{"formula": "CuPdLa₂Ge₂", "sg": "P6̄m2", "xc": "LDA", "remark": "doubtful: it includes the strain energy of another functional's geometry", "ΔHf [eV per atom]": -0.77}
{"formula": "CSe", "sg": "Pnma", "xc": "r2SCAN+D3(BJ)", "remark": "doubtful", "cell parameter along the b axis [Å]": 6.562, "c [Å]": 4.132}
{"formula": "A15 V3Au", "sg": "Pm-3n", "case": "+1.2% biaxial strain in the (001) plane", "xc": "OFR2", "remark": "doubtful: the average over energy may be far from the value at the Fermi level itself, and can even change the other way", "density of states within about 0.2 eV of the Fermi energy [states/eV per atom]": 1.719}
{"formula": "AlBa₃O", "sg": "Pm3̄m", "case": "in the Ba₃InO lattice", "xc": "HSE06", "density of states within about 0.2 eV of the Fermi energy [states/eV per atom]": 0.829}
{"formula": "Cu2CdSiS2Se2", "sg": "Fmm2", "xc": "evGW0@r2SCAN", "theoretical electronic band gap [eV]": 1.40}
{"formula": "PdCoZr₄", "sg": "P4/mmm", "xc": "r2SCAN+rVV10", "ΔHf [eV per atom]": -0.34}
{"formula": "Al₃GaAs₃Sb", "sg": "R3m", "xc": "WC", "theoretical electronic band gap [eV]": 0.53}
{"formula": "Pt₂Rb₃CsH₄", "sg": "Amm2", "xc": "r2SCAN+SOC", "electron effective mass m* [m₀]": 0.39}
{"formula": "Al₂Ga₂BP₅", "sg": "R3m", "xc": "HSE06", "theoretical lowest direct band-gap energy E_dir [eV]": 1.583}
{"formula": "GaZr₆Si", "sg": "Pm3̄", "xc": "r2SCAN", "atomic volume [Å³/atom]": 20.4}
{"formula": "RhV", "sg": "P2/m", "case": "biaxially strained by +2% in the (001) plane, cell otherwise fixed", "xc": "WC", "density of states within about 0.2 eV of the Fermi energy [states/eV per atom]": 0.800}
{"formula": "Sn₈Si₇C", "sg": "R3m", "xc": "PET-OMAD-S (machine-learned potential)", "arithmetic mean of the Voigt and Reuss shear moduli [GPa]": 26.23, "VRH Young's modulus [GPa]": 68.81, "elastic stiffness coefficient c11 [GPa]": 98.11, "elastic stiffness coefficient c12 [GPa]": 40.32, "elastic stiffness coefficient c13 [GPa]": 38.27, "elastic stiffness coefficient c33 [GPa]": 120.3}
{"formula": "AuCuS₄Cl₂", "sg": "C2", "xc": "rVV10", "atomic volume [Å³/atom]": 24.1}
{"formula": "Al₃InAsSb₃", "sg": "Amm2", "xc": "PET-OMat-S (machine-learned potential)", "remark": "without LO-TO splitting", "ω_max(Γ) [cm-1]": 327}
{"formula": "rhombohedral boron nitride", "case": "uniaxial ε_[112̄0] = +2%, ε⊥ = 0", "xc": "r2SCAN+rVV10", "energy difference ΔE with respect to the unstrained lattice [meV atom⁻¹]": 9.659, "longitudinal stress in uniaxial tension (+) or compression (−) [GPa]": 17.76}
{"formula": "HgCd₃S₂Se₂", "sg": "P3m1", "xc": "PBEsol", "remark": "without LO-TO splitting", "ω_max(Γ) [cm-1]": 285}
{"formula": "ZnAg₂Au", "sg": "P4/mmm", "xc": "PET-OMAD-S (machine-learned potential)", "remark": "without LO-TO splitting", "ω_max(Γ) [cm-1]": 177}
{"formula": "manganese disulfide", "sg": "R3̄m", "case": "(0001) biaxial strain, ε = +3.6%", "xc": "r2SCAN+rVV10", "lattice strain perpendicular to the (0001) planes [%]": -2.086}
{"formula": "AuGa2AlAs4", "sg": "I-42m", "xc": "GFN1-xTB (tight binding)", "remark": "without LO-TO splitting", "ω_max(Γ) [cm-1]": 348}
{"formula": "YN₂", "sg": "C2/c", "case": "in the LaN₂ lattice", "xc": "r2SCAN+SOC", "density of states within about 0.2 eV of the Fermi energy [states/eV per atom]": 0.481}
{"formula": "HfSc₂MgN₄", "sg": "P2/m", "xc": "PET-OMAD-S (machine-learned potential)", "atomic volume [Å³/atom]": 11.1}
{"formula": "FeB-type titanium monosilicide", "sg": "Pnma", "case": "sheared by +2.25% between the [100] and [010] axes", "xc": "MGGAC", "density of states within about 0.2 eV of the Fermi energy [states/eV per atom]": 0.262}
{"formula": "Hf₂ZnCaO₆", "sg": "Imm2", "xc": "r2SCAN+D3(BJ)-ATM", "direction-averaged optical dielectric constant": 4.320, "polarization-averaged long-wavelength refractive index": 2.078}
{"formula": "MgMnNi4Au2N2", "sg": "I4/mmm", "case": "-2% biaxial strain in the (100) plane", "xc": "r2SCAN", "remark": "not the ground state", "magnetic moment per atom [μ_B/atom]": 0.38}
{"formula": "NbWS₂Se₂", "sg": "P6̄m2", "case": "in the WVS₂Se₂ lattice", "xc": "HSE06+D3(BJ)", "theoretical electronic band gap [eV]": 0.00}
{"formula": "ordered Mg₀.₇₅Hg₀.₂₅Se", "sg": "P4̄3m", "xc": "PBEsol", "static dielectric constant": 9.8}
{"formula": "ScPt2Zn3", "sg": "P6/mmm", "xc": "r2SCAN", "lowest ω_opt(Γ) (< 0 if imaginary) [cm-1]": 45.21}
{"formula": "L12 SnPd₃", "sg": "Pm3̄m", "xc": "PET-OMat-S (machine-learned potential)", "remark": "without LO-TO splitting", "ω_max(Γ) [cm-1]": 190}
{"formula": "TiVCN", "sg": "P2/m", "xc": "HSE06", "density of states within about 0.2 eV of the Fermi energy [states/eV per atom]": 0.308}
{"formula": "silicon phosphide", "sg": "R3̄m", "case": "at p = 3 GPa", "xc": "SevenNet-l3i5+D3(BJ) (machine-learned potential)", "lowest ω_opt(Γ) (< 0 if imaginary) [cm-1]": 88.08}
{"formula": "ordered CuGa₀.₅In₁.₅", "sg": "P4̄m2", "xc": "PBEsol", "bulk modulus B0 [GPa]": 72}
{"formula": "Pt₁₀RhIr", "sg": "I4/mmm", "case": "(001) biaxial strain, ε = -1.5%", "xc": "PET-OMAD-S (machine-learned potential)", "lowest ω_opt(Γ) (< 0 if imaginary) [cm-1]": 47.63}